Computed values

formula & symmetry & case & method & remark & defect formation energy E^f for a mid-gap Fermi level [eV] \\
\hline
ScSiSe3 & R-3 & Sb on Se's site, in the growth that favours it most & r²SCAN+rVV10 with HSE06 band edges & further charges may be stable & 1.91 \\
galena (PbS) & - & N_S defect, at the allowed chemical potentials that minimize its formation energy & r²SCAN+rVV10 with HSE06 band edges & - & 2.85 \\
cubic Sn6SiO8 & F-43m & V_O defect, 16e site at (0.9, 0.9, 0.9), most favorable growth conditions for the defect & r²SCAN with HSE06 band edges & further charges may be stable; The perfect crystal gains by a distortion that a defect or a carrier set off in another calculation, so it is probably unstable at 0 K, and these numbers are for the undistorted form & 0.92 \\
Mg3Sb2 & P-3m1 & Te on Sb's site, in the growth that favours it most & r²SCAN+rVV10 with HSE06 band edges & - & 0.15 \\